First-principles data

YZrAs$_{2}$ [P4/mmm, No. 123]
functional: r²SCAN
avg. Bader charge (Y): 1.75 e
avg. Bader charge (Zr): 1.73 e
avg. Bader charge (As): -1.74 e

W$_{4}$Mo$_{3}$ [I4/mmm, No. 139]
functional: r²SCAN
avg. Bader charge (W): -0.06 e
avg. Bader charge (Mo): 0.07 e

Hf$_{3}$Re$_{2}$Tl [P4/mmm, No. 123]
functional: r²SCAN
avg. Bader charge (Hf): 1.45 e
avg. Bader charge (Re): -1.68 e
avg. Bader charge (Tl): -0.99 e

Ba$_{3}$Si$_{6}$O$_{12}$N$_{2}$ [P-3, No. 147]
functional: r²SCAN
avg. Bader charge (Ba): 1.67 e
avg. Bader charge (Si): 3.29 e
avg. Bader charge (O): -1.66 e
avg. Bader charge (N): -2.41 e